Simulation summary

r2SCAN+rVV10 run on one CO₂ molecule on a substrate-free single-layer h-BN nanosheet with a triangular N-centered tetravacancy lined by 6 O atoms in place of the original rim atoms, in its physisorption well finished: distance dCM along the surface normal from the sheet's mid-plane to the centre of mass = 2.47 Å, lateral center-of-mass offset from the defect center = 0.76 Å, acute angle between the molecule's axis and the sheet's normal = 79 degrees, atoms-in-molecules (AIM) net charge of the molecule = -0.01 e, minimum molecule–sheet distance d(O_mol–B_sheet) = 2.93 Å, shortest distance from the molecule's O to the sheet's O = 3.03 Å
r2SCAN+rVV10 run on one NH3 molecule on free-standing graphene with a six-atom hole (one ring), in its physisorption well (remark: the molecule can also react with the sheet) finished: distance dCM along the surface normal from the sheet's mid-plane to the centre of mass = 1.87 Å, lateral center-of-mass offset from the defect center = 0.17 Å, angle between the line from the molecule's N to the mean of its H and the normal that points away from the sheet = 103 degrees, atoms-in-molecules (AIM) net charge of the molecule = 0.01 e, minimum molecule–sheet distance d(N_mol–C_sheet) = 3.29 Å, minimum molecule–sheet distance d(H_mol–C_sheet) = 2.99 Å
r2SCAN+rVV10 run on one HF molecule on free-standing pristine monolayer 1H-MoS2, in its physisorption well finished: distance dCM along the surface normal from the sheet's mid-plane to the centre of mass = 4.43 Å, angle between the line from the molecule's F to its H and the normal that points away from the sheet = 148 degrees, atoms-in-molecules (AIM) net charge of the molecule = -0.04 e, minimum molecule–sheet distance d(H_mol–S_sheet) = 2.23 Å, F-H bond length in the molecule = 0.939 Å, largest sheet-atom displacement = 0.01 Å
r2SCAN+rVV10 run on one O2 molecule on free-standing pristine hexagonal bilayer SiO2, in its well within the opening finished: distance dCM along the surface normal from the sheet's mid-plane to the centre of mass = 0.00 Å, acute angle between the molecule's axis and the sheet's normal = 1 degrees, atoms-in-molecules (AIM) net charge of the molecule = -0.04 e, shortest distance from the molecule's O to the sheet's O = 3.02 Å, minimum molecule–sheet distance d(O_mol–Si_sheet) = 3.19 Å, O-O bond length in the molecule = 1.225 Å
r2SCAN+rVV10 run on one HF molecule on free-standing monolayer 1H-WSe2 with two Se vacancies, one in each face and as close as they can be, in its physisorption well (remark: the molecule can also react with the sheet) finished: distance dCM along the surface normal from the sheet's mid-plane to the centre of mass = 3.31 Å, lateral center-of-mass offset from the defect center = 0.02 Å, angle between the line from the molecule's F to its H and the normal that points away from the sheet = 179 degrees, atoms-in-molecules (AIM) net charge of the molecule = -0.11 e, minimum molecule–sheet distance d(H_mol–W_sheet) = 2.90 Å, F-H bond length in the molecule = 0.950 Å
r2SCAN+rVV10 run on one H2 molecule on free-standing pristine monolayer InSe, at the transition state for passing through finished: distance dCM along the surface normal from the sheet's mid-plane to the centre of mass = 2.17 Å, acute angle between the molecule's axis and the sheet's normal = 1 degrees, atoms-in-molecules (AIM) net charge of the molecule = -0.08 e, minimum molecule–sheet distance d(H_mol–In_sheet) = 2.43 Å, H-H bond length in the molecule = 0.740 Å, pore expansion (mean in-plane displacement of the nearest atoms away from the guest) = 0.14 Å